Calculated properties

Within RPBE//rev-vdW-DF2, CO on Ni-terminated δ-Ni2Si(100), indexed with b < a < c (remark: the same calculation in rev-vdW-DF2 missed its lab check on binding energies) is found to have an adsorption free energy in the harmonic approximation at 200 °C and 10 Pa of -0.37 eV, an adsorption free energy in the harmonic approximation at 300 °C and 10 Pa of -0.15 eV and an adsorption free energy in the harmonic approximation at 400 °C and 10 Pa of 0.08 eV.
SiCl3CH2CHCH2 adsorbed on Si-terminated IrSi(011) (axes b < a < c) was studied in r²SCAN+rVV10//rev-vdW-DF2 (remark: the same calculation in rev-vdW-DF2 missed its lab check on binding energies), where its adsorption free energy in the harmonic approximation at 200 °C and 10 Pa equals -0.09 eV, its adsorption free energy in the harmonic approximation at 300 °C and 10 Pa equals 0.22 eV and its adsorption free energy in the harmonic approximation at 400 °C and 10 Pa equals 0.52 eV.
Within optB88-vdW//rev-vdW-DF2, WO2F2 adsorbed on W(110) (remark: the same calculation in rev-vdW-DF2 missed its lab check on binding energies) is found to have an adsorption free energy in the harmonic approximation at 200 °C and 10 Pa of -2.32 eV, an adsorption free energy in the harmonic approximation at 300 °C and 10 Pa of -2.04 eV and an adsorption free energy in the harmonic approximation at 400 °C and 10 Pa of -1.77 eV.
Within rev-vdW-DF2, cyclo[CH(SiH3)CHCHCHCH](ads) on NiSi(111), Ni/Si-terminated (remark: this method missed its lab check on binding energies) is found to have an adsorption free energy in the harmonic approximation at 200 °C and 10 Pa of -0.33 eV, an adsorption free energy in the harmonic approximation at 300 °C and 10 Pa of -0.02 eV and an adsorption free energy in the harmonic approximation at 400 °C and 10 Pa of 0.28 eV.
SiI3OH/t-WSi2(112) (Si-terminated) was studied in optB88-vdW//rev-vdW-DF2 (remark: the same calculation in rev-vdW-DF2 missed its lab check on binding energies), where its adsorption free energy in the harmonic approximation at 200 °C and 10 Pa equals 0.52 eV, its adsorption free energy in the harmonic approximation at 300 °C and 10 Pa equals 0.80 eV and its adsorption free energy in the harmonic approximation at 400 °C and 10 Pa equals 1.09 eV.
Within optB88-vdW//rev-vdW-DF2, CH3NCCH2 on Al/Sc-terminated Al3Sc(111) (remark: the same calculation in rev-vdW-DF2 missed its lab check on binding energies) is found to have an adsorption free energy in the harmonic approximation at 200 °C and 10 Pa of -1.16 eV, an adsorption free energy in the harmonic approximation at 300 °C and 10 Pa of -0.87 eV and an adsorption free energy in the harmonic approximation at 400 °C and 10 Pa of -0.58 eV.
Within RPBE//rev-vdW-DF2, BH2OC(CH3)(CHC(CH3)(O)) adsorbed on Ru(10-15) (remark: the same calculation in rev-vdW-DF2 missed its lab check on binding energies) is found to have an adsorption free energy in the harmonic approximation at 200 °C and 10 Pa of 0.27 eV, an adsorption free energy in the harmonic approximation at 300 °C and 10 Pa of 0.58 eV and an adsorption free energy in the harmonic approximation at 400 °C and 10 Pa of 0.88 eV.
Within r²SCAN+rVV10//rev-vdW-DF2, BHCl2 adsorbed on Ir(111) (remark: the same calculation in rev-vdW-DF2 missed its lab check on binding energies; some starts fell apart, so it may be short-lived) is found to have an adsorption free energy in the harmonic approximation at 200 °C and 10 Pa of -0.31 eV, an adsorption free energy in the harmonic approximation at 300 °C and 10 Pa of -0.05 eV and an adsorption free energy in the harmonic approximation at 400 °C and 10 Pa of 0.21 eV.
Within optB88-vdW//rev-vdW-DF2, AlH2(CH3) on Al/Ni-terminated NiAl(110) (remark: the same calculation in rev-vdW-DF2 missed its lab check on binding energies) is found to have an adsorption free energy in the harmonic approximation at 200 °C and 10 Pa of -0.75 eV, an adsorption free energy in the harmonic approximation at 300 °C and 10 Pa of -0.48 eV and an adsorption free energy in the harmonic approximation at 400 °C and 10 Pa of -0.22 eV.
Within rev-vdW-DF2, surface-bound AlI on aluminum-terminated θ-CuAl2(001) (remark: this method missed its lab check on binding energies) is found to have an adsorption free energy in the harmonic approximation at 200 °C and 10 Pa of -0.71 eV, an adsorption free energy in the harmonic approximation at 300 °C and 10 Pa of -0.47 eV and an adsorption free energy in the harmonic approximation at 400 °C and 10 Pa of -0.23 eV.
Within r²SCAN+rVV10//rev-vdW-DF2, CH2CCH2 on the Si-terminated (111) surface of NiSi2 (remark: the same calculation in rev-vdW-DF2 missed its lab check on binding energies) is found to have an adsorption free energy in the harmonic approximation at 200 °C and 10 Pa of -0.92 eV, an adsorption free energy in the harmonic approximation at 300 °C and 10 Pa of -0.63 eV and an adsorption free energy in the harmonic approximation at 400 °C and 10 Pa of -0.35 eV.
Within rev-vdW-DF2, MoO2I2/t-MoSi2(112) (Si-terminated) (remark: this method missed its lab check on binding energies; the surface itself rearranges; some starts fell apart, so it may be short-lived) is found to have an adsorption free energy in the harmonic approximation at 200 °C and 10 Pa of -1.81 eV, an adsorption free energy in the harmonic approximation at 300 °C and 10 Pa of -1.51 eV and an adsorption free energy in the harmonic approximation at 400 °C and 10 Pa of -1.22 eV.
Within RPBE//rev-vdW-DF2, HCN adsorbed on Al/Rh-terminated RhAl(110) (remark: the same calculation in rev-vdW-DF2 missed its lab check on binding energies) is found to have an adsorption free energy in the harmonic approximation at 200 °C and 10 Pa of 0.66 eV, an adsorption free energy in the harmonic approximation at 300 °C and 10 Pa of 0.91 eV and an adsorption free energy in the harmonic approximation at 400 °C and 10 Pa of 1.16 eV.
Within r²SCAN+rVV10//rev-vdW-DF2, CH3I adsorbed on Si-terminated C54-TiSi2(111) (remark: the same calculation in rev-vdW-DF2 missed its lab check on binding energies) is found to have an adsorption free energy in the harmonic approximation at 200 °C and 10 Pa of 0.54 eV, an adsorption free energy in the harmonic approximation at 300 °C and 10 Pa of 0.76 eV and an adsorption free energy in the harmonic approximation at 400 °C and 10 Pa of 0.98 eV.
Within r²SCAN+rVV10//rev-vdW-DF2, SiCl2F2 adsorbed on Si-terminated NbSi2(10-12) (remark: the same calculation in rev-vdW-DF2 missed its lab check on binding energies) is found to have an adsorption free energy in the harmonic approximation at 200 °C and 10 Pa of 0.86 eV, an adsorption free energy in the harmonic approximation at 300 °C and 10 Pa of 1.10 eV and an adsorption free energy in the harmonic approximation at 400 °C and 10 Pa of 1.33 eV.
SiF3N(CH3)2/RhSi(011) (MnP-type, Si-terminated, axes b < a < c) was studied in optB88-vdW//rev-vdW-DF2 (remark: the same calculation in rev-vdW-DF2 missed its lab check on binding energies), where its adsorption free energy in the harmonic approximation at 200 °C and 10 Pa equals 0.46 eV, its adsorption free energy in the harmonic approximation at 300 °C and 10 Pa equals 0.74 eV and its adsorption free energy in the harmonic approximation at 400 °C and 10 Pa equals 1.02 eV.
BHI2 on Mo(321) was studied in RPBE//rev-vdW-DF2 (remark: the same calculation in rev-vdW-DF2 missed its lab check on binding energies; some starts fell apart, so it may be short-lived), where its adsorption free energy in the harmonic approximation at 200 °C and 10 Pa equals 0.76 eV, its adsorption free energy in the harmonic approximation at 300 °C and 10 Pa equals 1.02 eV and its adsorption free energy in the harmonic approximation at 400 °C and 10 Pa equals 1.27 eV.
SiH3Cl adsorbed on Si/Ti-terminated Ti5Si3(0001) was studied in RPBE//rev-vdW-DF2 (remark: the same calculation in rev-vdW-DF2 missed its lab check on binding energies; its magnetic state may differ from rev-vdW-DF2's; the program warned about an electronic state), where its adsorption free energy in the harmonic approximation at 200 °C and 10 Pa equals -0.46 eV, its adsorption free energy in the harmonic approximation at 300 °C and 10 Pa equals -0.20 eV and its adsorption free energy in the harmonic approximation at 400 °C and 10 Pa equals 0.05 eV.
Within rev-vdW-DF2, AlCl2F adsorbed on Al-terminated γ-TiAl(110) (remark: this method missed its lab check on binding energies) is found to have an adsorption free energy in the harmonic approximation at 200 °C and 10 Pa of -0.81 eV, an adsorption free energy in the harmonic approximation at 300 °C and 10 Pa of -0.54 eV and an adsorption free energy in the harmonic approximation at 400 °C and 10 Pa of -0.29 eV.
Within r²SCAN+rVV10//rev-vdW-DF2, Al(CH3CH(CH2)CH3)2(acac) adsorbed on the Al/Ir-terminated IrAl(110) surface (acac: acetylacetonate) (remark: the same calculation in rev-vdW-DF2 missed its lab check on binding energies) is found to have an adsorption free energy in the harmonic approximation at 200 °C and 10 Pa of -0.60 eV, an adsorption free energy in the harmonic approximation at 300 °C and 10 Pa of -0.23 eV and an adsorption free energy in the harmonic approximation at 400 °C and 10 Pa of 0.13 eV.
Si2Cl6 on the Si-terminated (110) surface of Mo5Si3 was studied in rev-vdW-DF2 (remark: this method missed its lab check on binding energies), where its adsorption free energy in the harmonic approximation at 200 °C and 10 Pa equals 0.77 eV, its adsorption free energy in the harmonic approximation at 300 °C and 10 Pa equals 1.03 eV and its adsorption free energy in the harmonic approximation at 400 °C and 10 Pa equals 1.28 eV.
Al(CH3)I2 on the Al-terminated (110) surface of Al3Ti was studied in RPBE//rev-vdW-DF2 (remark: the same calculation in rev-vdW-DF2 missed its lab check on binding energies; some starts fell apart, so it may be short-lived), where its adsorption free energy in the harmonic approximation at 200 °C and 10 Pa equals 0.32 eV, its adsorption free energy in the harmonic approximation at 300 °C and 10 Pa equals 0.59 eV and its adsorption free energy in the harmonic approximation at 400 °C and 10 Pa equals 0.86 eV.
Within rev-vdW-DF2, atomic Cl adsorbed on Co(0001) (remark: this method missed its lab check on binding energies) is found to have an adsorption free energy in the harmonic approximation at 200 °C and 10 Pa of -2.78 eV, an adsorption free energy in the harmonic approximation at 300 °C and 10 Pa of -2.57 eV and an adsorption free energy in the harmonic approximation at 400 °C and 10 Pa of -2.37 eV.
Within RPBE//rev-vdW-DF2, PtF2 adsorbed on Si-terminated PtSi(011) (axes b < a < c) (remark: the same calculation in rev-vdW-DF2 missed its lab check on binding energies; some starts fell apart, so it may be short-lived) is found to have an adsorption free energy in the harmonic approximation at 200 °C and 10 Pa of -1.53 eV, an adsorption free energy in the harmonic approximation at 300 °C and 10 Pa of -1.30 eV and an adsorption free energy in the harmonic approximation at 400 °C and 10 Pa of -1.06 eV.